compound & space group & case & theory & remark & result \\
\hline
symmetric Σ5 [001] tilt grain boundary on the (210) plane of CsCl-type NiAl containing Co in place of Al & - & solute coverage 5.45 atoms/nm² & PBEsol & - & Co solute magnetic moment 1.34 Bohr magnetons \\
columbium carbide (NbC) & Fm-3m, no. 225 & Ni diffusion via vacancies, substitutional on the Nb site, paired with V_Nb & optB86b-vdW on r2SCAN geometries & not checked against measurements; a lower path may be missing; activation energies built on it missed their lab check & migration barrier in all three dimensions 3.73 eV; E$_{saddle}$,max (solute hops) − E$_{min}$ (solute–vacancy pair) 0.54 eV \\